First-principles data

Sr2LaAg6, film with its surfaces parallel to the (10-10) planes, approximately 14 Å in thickness, {11-20}-oriented with respect to the parent hexagonal axes; r2SCAN meta-GGA; density of states within about 0.2 eV of the Fermi energy: 0.525 states/eV per atom
MnIr2Co(100) slab [I-4m2], 3.6 Å thick layer; r2SCAN meta-GGA; density of states within about 0.2 eV of the Fermi energy: 0.880 states/eV per atom; spin polarization P close to the Fermi level: -24.98 %; largest on-site spin moment: 4.106 μ_B
Hf2NbGa [P4/mmm], (110) surface, 9.7 Å film; HISS; density of states within about 0.2 eV of the Fermi energy: 0.927 states/eV per atom
ScFeC2 [P4/nmm]; r2SCAN+rVV10; density of states within about 0.2 eV of the Fermi energy: 0.405 states/eV per atom; spin polarization P close to the Fermi level: -24.13 %; largest on-site spin moment: 2.069 μ_B
YRhAl4Ge2 [R-3m], (11-20) surface, 10.2 Å film; r2SCAN meta-GGA (remark: doubtful); density of states within about 0.2 eV of the Fermi energy: 0.307 states/eV per atom
neptunium(100) slab [P4/nmm], 6.8 Å thick layer; r2SCAN meta-GGA; density of states within about 0.2 eV of the Fermi energy: 2.623 states/eV per atom
BaAg2InSe4 [I-42m]; DFT-LDA; density of states within about 0.2 eV of the Fermi energy: 0.338 states/eV per atom
RuPt2Au [R-3m]; r2SCAN meta-GGA; density of states within about 0.2 eV of the Fermi energy: 1.006 states/eV per atom; avg. Fermi velocity vF: 4.300 10⁵ m/s